First-principles data

[harmonic transition-state theory on RPBE//rev-vdW-DF2] the reaction ZnCl2* → ZnCl* + Cl* on Rh(111): log10 of the forward rate constant in s⁻¹ at 200 °C = 9.8, log10 of the forward rate constant in s⁻¹ at 300 °C = 10.2, log10 of the forward rate constant in s⁻¹ at 400 °C = 10.6, log10 of the site-normalized backward rate constant in s⁻¹ at unit coverages, 300 °C = 5.9, log₁₀ of the surface reaction probability per collision from the gas phase at 300 °C = -0.1
[harmonic transition-state theory on rev-vdW-DF2] SiHCH3* dissociation into CH3* and SiH* on Co(0001) (remark: this method missed its lab check on barriers): log10 of the forward rate constant in s⁻¹ at 200 °C = 0.3, log10 of the forward rate constant in s⁻¹ at 300 °C = 2.4, log10 of the forward rate constant in s⁻¹ at 400 °C = 3.8, log10 of the site-normalized backward rate constant in s⁻¹ at unit coverages, 300 °C = 7.1
[harmonic transition-state theory on rev-vdW-DF2] reaction Me-amd* → CH3CNCH3* + CH3N* on Al-terminated θ-CuAl2(001), Me-amd: N,N'-dimethylacetamidinate (remark: this method missed its lab check on barriers): log10 of the forward rate constant in s⁻¹ at 200 °C = 8.4, log10 of the forward rate constant in s⁻¹ at 300 °C = 9.1, log10 of the forward rate constant in s⁻¹ at 400 °C = 9.7, log10 of the site-normalized backward rate constant in s⁻¹ at unit coverages, 300 °C = 3.0
[harmonic transition-state theory on rev-vdW-DF2] elementary step cyclo[CH2CH2CHCHCH]* → CpH* + H* over Ir(211) (remark: this method missed its lab check on barriers): log10 of the forward rate constant in s⁻¹ at 200 °C = 12.0, log10 of the forward rate constant in s⁻¹ at 300 °C = 12.0, log10 of the forward rate constant in s⁻¹ at 400 °C = 12.1, log10 of the site-normalized backward rate constant in s⁻¹ at unit coverages, 300 °C = 4.7
[harmonic transition-state theory on RPBE//rev-vdW-DF2] Langmuir–Hinshelwood reaction IrF2* + H* → IrF* + HF* on the Si termination of IrSi(011) (axis convention b < a < c) (remark: an earlier saddle may be higher): log₁₀(k_1/s⁻¹), forward step, per site with θ = 1 for each adsorbed reactant, T = 200 °C = 10.8, log₁₀(k_1/s⁻¹), forward step, per site with θ = 1 for each adsorbed reactant, T = 300 °C = 11.1, log₁₀(k_1/s⁻¹), forward step, per site with θ = 1 for each adsorbed reactant, T = 400 °C = 11.3, log10 of the site-normalized backward rate constant in s⁻¹ at unit coverages, 300 °C = 8.1
[harmonic transition-state theory on optB88-vdW//rev-vdW-DF2] SiH2Cl2* → SiH2Cl* + Cl* on Cu(111) (remark: the same calculation in rev-vdW-DF2 missed its lab check on barriers): log10 of the forward rate constant in s⁻¹ at 200 °C = 8.3, log10 of the forward rate constant in s⁻¹ at 300 °C = 9.1, log10 of the forward rate constant in s⁻¹ at 400 °C = 9.6, log10 of the site-normalized backward rate constant in s⁻¹ at unit coverages, 300 °C = 4.7, log₁₀ of the surface reaction probability per collision from the gas phase at 300 °C = -4.2
[harmonic transition-state theory on rev-vdW-DF2] reaction Ru(tmm)(CO)3* + O* → Ru(tmm)(CO)2* + CO2* on Ru(0001) precovered with 5.0 O per nm², 1.59 nm² cell, tmm: trimethylenemethane (remark: this method missed its lab check on clean surfaces' barriers; may be too fast, as any rise to the separated fragments isn't counted): log₁₀(k_1/s⁻¹), forward step, per site with θ = 1 for each adsorbed reactant, T = 200 °C = -1.7, log₁₀(k_1/s⁻¹), forward step, per site with θ = 1 for each adsorbed reactant, T = 300 °C = 0.8, log₁₀(k_1/s⁻¹), forward step, per site with θ = 1 for each adsorbed reactant, T = 400 °C = 2.6
[harmonic transition-state theory on optB88-vdW//rev-vdW-DF2] surface reaction HCl* + O* → OH* + Cl* on the Ni/Si-terminated NiSi(111) surface (remark: the same calculation in rev-vdW-DF2 missed its lab check on barriers): log₁₀(k_1/s⁻¹), forward step, per site with θ = 1 for each adsorbed reactant, T = 200 °C = 11.4, log₁₀(k_1/s⁻¹), forward step, per site with θ = 1 for each adsorbed reactant, T = 300 °C = 11.4, log₁₀(k_1/s⁻¹), forward step, per site with θ = 1 for each adsorbed reactant, T = 400 °C = 11.4, log10 of the site-normalized backward rate constant in s⁻¹ at unit coverages, 300 °C = 0.5
[harmonic transition-state theory on RPBE//rev-vdW-DF2] transfer of CH2CHCH from adsorbed Ni(CH2CHCH) to the Ni(111) surface, leaving a Ni adatom: log10 of the forward rate constant in s⁻¹ at 200 °C = 9.1, log10 of the forward rate constant in s⁻¹ at 300 °C = 9.7, log10 of the forward rate constant in s⁻¹ at 400 °C = 10.1, log10 of the site-normalized backward rate constant in s⁻¹ at unit coverages, 300 °C = 10.8
[harmonic transition-state theory on RPBE//rev-vdW-DF2] elementary step Al(CH3)2* + TiCl4* → Al(CH3)2Cl* + TiCl3* on the Al-terminated (110) surface of γ-TiAl (remark: may include the slab's own magnetism; only an estimate, as no saddle converged): log₁₀(k_1/s⁻¹), forward step, per site with θ = 1 for each adsorbed reactant, T = 200 °C = 7.7, log₁₀(k_1/s⁻¹), forward step, per site with θ = 1 for each adsorbed reactant, T = 300 °C = 8.5, log₁₀(k_1/s⁻¹), forward step, per site with θ = 1 for each adsorbed reactant, T = 400 °C = 9.0, log10 of the site-normalized backward rate constant in s⁻¹ at unit coverages, 300 °C = 8.5
[harmonic transition-state theory on rev-vdW-DF2] ring-opening step cyclo[CH(O)CHCHCHCH]* -> CHCHCHCHCHO* on the Mo(110) surface (remark: this method missed its lab check on barriers): log10 of the forward rate constant in s⁻¹ at 200 °C = 7.0, log10 of the forward rate constant in s⁻¹ at 300 °C = 8.0, log10 of the forward rate constant in s⁻¹ at 400 °C = 8.8, log10 of the reverse rate constant in s⁻¹ at 300 °C = 3.6
[harmonic transition-state theory on rev-vdW-DF2] splitting of chemisorbed SiI2N(CH3)2 into adsorbed SiIN(CH3)2 and an iodine adatom on Si-terminated MoSi2(112) with the tetragonal structure (remark: this method missed its lab check on barriers; the saddle has no imaginary mode on a rigid slab): log10 of the forward rate constant in s⁻¹ at 200 °C = 12.1, log10 of the forward rate constant in s⁻¹ at 300 °C = 12.1, log10 of the forward rate constant in s⁻¹ at 400 °C = 12.2, log10 of the site-normalized backward rate constant in s⁻¹ at unit coverages, 300 °C = 9.6